First-principles data

When HfZr3S8 [Amm2] is calculated with LAK, the orientationally averaged effective hole mass (harmonic average) is 0.474 m_0.
When Mg4GeSiO8 [P3m1, No. 156] is calculated with DFT (PBEsol), the orientationally averaged effective hole mass (harmonic average) is 3.528 m_0.
We ran r2SCAN meta-GGA on Y2CdP2Br2 [R3m, No. 160] (remark: doubtful) and found that its orientationally averaged effective hole mass (harmonic average) is 1.505 m_0.
When Hf2SiN4 [Cc, No. 9] is calculated with DFT (PBE), the orientationally averaged effective hole mass (harmonic average) is 2.083 m_0.
We ran DFT (PBE) on Al2GeSiO7 [Cm, No. 8] (+1% biaxial strain in the (001) plane, other dimensions held) (remark: doubtful) and found that its orientationally averaged effective hole mass (harmonic average) is 2.716 m_0.
When Al4PAs3 [Pmm2, No. 25] is calculated with AM05 (remark: doubtful), the orientationally averaged effective hole mass (harmonic average) is 0.281 m_0.
When lead zirconate titanate 50/50 (Pb2ZrTiO6) [P4/mmm, No. 123] is calculated with DFT-LDA (remark: doubtful), the orientationally averaged effective hole mass (harmonic average) is 1.628 m_0.
When GaNO4 [P3121, No. 152] is calculated with DFT-LDA, the orientationally averaged effective hole mass (harmonic average) is 2.519 m_0.
When Al4P3As [Amm2] is calculated with r²SCAN+rVV10, the orientationally averaged effective hole mass (harmonic average) is 0.331 m_0.
We ran r²SCAN+rVV10 on Zr5SiN8 [F-43m, No. 216] and found that its orientationally averaged effective hole mass (harmonic average) is 0.743 m_0.
We ran GFN1-xTB (tight binding) on AgCuBr2 (silver copper bromide) [R3m, No. 160] (+1.5% uniaxial strain along [0001]) (remark: doubtful) and found that its orientationally averaged effective hole mass (harmonic average) is 2.626 m_0.
We ran LDA (VWN) on zirconium orthogermanate (ZrGeO4) [Cmmm, No. 65] and found that its orientationally averaged effective hole mass (harmonic average) is 1.675 m_0.
When ThGeO4 [I41/a] is calculated with r²SCAN+D3(BJ) (remark: doubtful), the orientationally averaged effective hole mass (harmonic average) is 1.661 m_0.
We ran DFT (PBE) on LaAlY2O6 (lanthanum aluminum yttrium oxide) [P3m1, No. 156] (on the lattice of LaScY2O6) (remark: doubtful) and found that its orientationally averaged effective hole mass (harmonic average) is 8.059 m_0.
We ran r²SCAN+D3(BJ) on cubic ruthenium(VIII) oxide and found that its orientationally averaged effective hole mass (harmonic average) is 3.640 m_0.
We ran DFT (PBEsol) on Cd3Zn3S5Se [Cm, No. 8] (+1% biaxial strain in the (001) plane, other dimensions held) and found that its orientationally averaged effective hole mass (harmonic average) is 0.321 m_0, its energy difference ΔE with respect to the unstrained lattice is 1.798 meV/atom and its avg. in-plane stress (+ = tension) is 1.461 GPa.